Calculated properties

r²SCAN predicts that Sr2CoRu3Si4 (P-4m2) has an abs(C_Q) for Co of 34.3 MHz and a highest zero-field quadrupole resonance frequency of the Co nuclei of 7.36 MHz.
r2SCAN+rVV10 predicts that S3SeSn4 (Pm, monoclinic) has a VBM-referenced center of mass of the occupied S 3p partial DOS of -3.32 eV.
r²SCAN gives HfOZr4 (C2/c, monoclinic) a bulk resistivity times mean free path along the axis where the product is largest of 41.7 ×10⁻¹⁶ Ω m².
r2SCAN+U predicts that CrSb3(PO4)6 (R3) has an effective mass of electrons of 0.77 mₑ.
r²SCAN predicts that GeNa3S3 (P2_1/c, monoclinic) has a 4s-projected electron count per Ge site in the occupied bands of 1.2, a VBM-referenced center of mass of the occupied Ge 4s partial DOS of -9.39 eV, a 4p-projected electron count per Ge site in the occupied bands of 2.4, a 3p-projected electron count per S site in the occupied bands of 5.0 and a VBM-referenced center of mass of the occupied S 3p partial DOS of -1.81 eV.
r²SCAN gives Al2Au4Mg3 (C2/m, monoclinic) a reflectivity for light of wavelength 450 nm of 66 %, a reflectivity for light of wavelength 550 nm of 65 %, a reflectivity for light of wavelength 633 nm of 70 % and a reflectivity for light of wavelength 650 nm of 72 %.
HSE predicts that CdCl4Pb (C2/m, monoclinic) has a calculated bandgap of 4.47 eV.
r²SCAN predicts that Nb2Ru5Ta (Pbam, orthorhombic) has a real part of the dielectric function at 633 nm of 20 and an imaginary part of the dielectric function at 633 nm of 33.
r²SCAN predicts that GdInPdPt (P6_3mc, hexagonal) has a DOS at E_F of 0.52 per eV per atom.
r²SCAN gives Ca2MoNi3P4 (P-4m2, tetragonal) a C_abs/V of a small sphere in water (400–700 nm) of 17 μm²/μm³ and a C_abs/V of a small sphere in water (700–1350 nm) of 5.5 μm²/μm³.
r²SCAN predicts that CaFeCoC2 (I-4m2) has a Co–C nearest-neighbor distance of 1.90 Å, a Fe–C nearest-neighbor distance of 1.90 Å and a Ca–C nearest-neighbor distance of 2.91 Å.
r²SCAN gives RuY3Zn2 (P4/mmm, tetragonal) a bulk modulus B of 78 GPa.